Simulation summary

With r2SCAN+rVV10, we obtain for the reaction P=O + NH3 → P(NH2)-OH of one molecule with one P=O bond in Si28B6P4O75 model of BPSG with three B and two P for every 14 Si (at one 1.45 Å bond picked as typical, with the attacked P bonded to O at 1.45, O at 1.57, O at 1.57 and O at 1.60 Å, and the double bond's O to 1 P, in the product) (remark: the glass is a bond-switching model) a Bader charge of the attacked P of 3.71 e, a Bader charge of the double bond's O of -1.37 e, a Bader charge of the molecule's N of -1.57 e and a Bader charge of the transferred H of 0.64 e.

With r2SCAN+rVV10, we obtain for the reaction P=O + NH3 → P(NH2)-OH of one molecule with one P=O bond in phosphosilicate glass with one P to eight Si (modelled as Si32P4O74) (at one 1.45 Å bond picked for a low transition state and for a low product, with the attacked P bonded to 4 O, and the double bond's O to 1 P, at the transition state) (remark: the glass is a bond-switching model) a Bader charge of the attacked P of 3.68 e, a Bader charge of the double bond's O of -1.39 e, a Bader charge of the molecule's N of -1.43 e and a Bader charge of the transferred H of 0.58 e.